crystal	symmetry	case	lab value	functional	remark	result
CdPb3Se4	P4/mmm	-2% (100) biaxial strain	-	DFT-r2SCAN	-	lattice constant c 11.85 Å; density 7.958 g/cm³; mean distance to the nearest neighbour 2.882 Å; shortest distance from Cd to its first shell of neighbours 2.777 Å; longest distance from Cd to its first shell of neighbours 3.042 Å; strain normal to the (100) plane 1.618 %
Ba3ZnSe4	R-3c	+0.8% uniaxial strain along [0001]	-	DFT-PBEsol	-	median energy of the optical transitions 5.194 eV; energy relative to the unstrained cell 0.314 meV/atom; uniaxial stress, positive in tension 0.469 GPa
ZnNiSrSi	R3m	-	-	SevenNet-l3i5 (machine-learned potential)	-	lowest optical phonon at the zone centre (negative if imaginary) 92.14 cm⁻¹
Ni3Y2	Cmce	lattice fixed to that of Sc2Ni3	-	DFT-r2SCAN	-	mean distance to the nearest neighbour 2.452 Å; mean distance from the Y site to its 15 nearest neighbours 2.959 Å
BiBaAsO6	P312	-	-	DFT-PBEsol	-	elastic constant C33 107.0 GPa; elastic constant C44 33.67 GPa; Poisson's ratio (Hill average) 0.317; longitudinal speed of sound in a polycrystal 4.800 km/s; transverse speed of sound in a polycrystal 2.486 km/s; elastic Debye temperature 332.7 K
SrSbS4	P-1	+3% (001) biaxial strain	-	DFT (LDA)	-	calculated smallest direct gap 0.901 eV
NiHf3P	Cmcm	-	-	WC	doubtful: it includes the strain energy of another functional's geometry	formation energy -0.70 eV/atom
Ga6Sr	P4/mmm	-	-	PET-OMat-S (machine-learned potential)	-	formation energy -0.26 eV/atom
In2Co2Pd3	C2/m	-3% (100) biaxial strain	-	DFT-PBEsol	-	lattice constant a 8.786 Å; lattice constant b 3.954 Å; lattice constant c 5.927 Å; density 10.85 g/cm³; mean distance to the nearest neighbour 2.518 Å; shortest distance from Pd to its first shell of neighbours 2.569 Å
GaCd2LiS4	I-4	-	-	DFT-PBEsol	-	hole mass (harmonic mean over directions) 0.477 m_e; shear modulus (Hill average) 19.95 GPa; Young's modulus (Hill average) 53.18 GPa; elastic constant C11 69.79 GPa; elastic constant C12 47.32 GPa
CrAg3	I4/mmm	-	-	PBEsol+SOC	-	density of states within about 0.4 eV of the Fermi level 0.330 states/eV per atom; largest spin moment on one atom 3.788 μB; largest orbital moment on one atom, in size 0.030 μB
VTaO5	Pmc2_1	-	-	DFT-PBEsol	-	longest distance from Ta to its first shell of neighbours 2.027 Å
molybdic oxide-II	P2_1/m	-	MoO3 (Pnma): refractive index 2.3	M06	-	onset of strong absorption (10 per μm) 5.195 eV; reflectance at 589 nm 15.39 %; refractive index at 589 nm 2.291; extinction coefficient at 589 nm 0.000; refractive index at 193 nm 3.221; extinction coefficient at 193 nm 1.383
VMo2Te6	C2/m	-	-	optB88-vdW	-	density of states within about 0.2 eV of the Fermi level 0.582 states/eV per atom; spin polarisation near the Fermi level 27.80 %; largest spin moment on one atom 1.718 μB
In3AuP2Te2	P-4m2	-	-	DFT-HSE06	-	formation energy -0.30 eV/atom
Ni5Ir2Fe3	P3m1	-	-	MACE-MPA-0 (machine-learned potential)	-	lowest optical phonon at the zone centre (negative if imaginary) 30.50 cm⁻¹
GaIn2Sc2N5	R3m	-	-	GW (G0W0@r²SCAN)	-	calculated band gap 1.98 eV
Nb2La2BaO9	I4/mmm	+1% strain applied along the [100] axis	-	DFT-HSE06	-	calculated band gap 2.94 eV
BaTi2AlO6	Cm	-2% uniaxial strain along [001]	-	PBEsol+DMFT	-	largest lasting moment of a d shell in the paramagnet 0.984 μB; largest instantaneous moment of a d shell 1.389 μB
EuNi	Cmcm	-	-	PET-OMat-S (machine-learned potential)	without LO-TO splitting	highest zone-center phonon frequency 217 cm-1
orthorhombic magnesium silicon nitride	-	-	band gap 5.6 eV (X-ray emission and absorption)	mBJ	-	calculated band gap 5.56 eV
CoYF6	R-3	-	-	DFT-r2SCAN	-	net magnetic moment 0.50 μB/atom
SnNa2I4	Cmmm	-	-	DFT-HSE06	doubtful	hole mass (harmonic mean over directions) 0.912 m_e
NiAlPt	P3m1	-	-	SevenNet-0 (machine-learned potential)	-	formation energy -0.39 eV/atom